Simulation summary

- 2H-tungsten disulphide in P6₃/mmc, Nb_{W} defect, substituted fraction x = 1/8: DFT (PBE) (remark: doubtful: it includes the strain energy of another functional's geometry) substitution energy E_sub -0.65 eV
- Sr2TiTaO6 in P4/mmm, Sn substituting for Ti, 1 in 4: revPBE (remark: doubtful: it includes the strain energy of another functional's geometry) substitution energy E_sub 6.25 eV
- CoNi₂S₄ in I4₁/amd, Bi_{Co} defect, substituted fraction x = 1/4: LAK (remark: doubtful: it includes the strain energy of another functional's geometry) substitution energy E_sub -0.07 eV
- H-LaBO3 in P21/m, N substituting for O (site 1 of 2), 1 in 18: MACE-MPA-0 (machine-learned potential) substitution energy E_sub 4.72 eV
- NbP (niobium phosphide) in I4₁md, W_{Nb} defect, substituted fraction x = 1/18: WC (remark: doubtful: it includes the strain energy of another functional's geometry) substitution energy E_sub 1.02 eV
- AlIr in P3m1, Si_{Al} defect (site 2 of 4), 1-in-16 doping, with -3% equibiaxial strain parallel to (0001): DFT (PBE) substitution energy E_sub 0.57 eV
- ordered Cd₀.₅Mg₀.₂₅Zn₀.₂₅S₀.₇₅Te₀.₂₅ in Pm, In_{Cd} defect (next to 3 S and 1 Te), substituted fraction x = 1/8: MACE-MPA-0 (machine-learned potential) substitution energy E_sub 0.39 eV
- 3C-silicon carbide, Bi_{Si} defect, substituted fraction x = 1/16: DFT (PBEsol) (remark: doubtful) substitution energy E_sub 5.53 eV